DFT-PBEsol run on Pb6SSe5 (C2/m, monoclinic) (remark: without LO-TO splitting) finished: highest Γ-point phonon frequency = 167 cm⁻¹
DFT-HSE06 run on intermetallic Ca2NiPtIn4 (Amm2, orthorhombic) finished: lowest zone-center optical phonon frequency (negative if imaginary) = 75.44 cm⁻¹